HfCoNiGa [Imm2]; DFT (PBEsol); volume 13.3 Å3/atom
gamma-InSe [R3m]; rev-vdW-DF2; volume 29.9 Å3/atom